DFT results

DFT (r2SCAN) predicts that LiGeSbTe3 (P3m1) has a bulk modulus K of 34 GPa.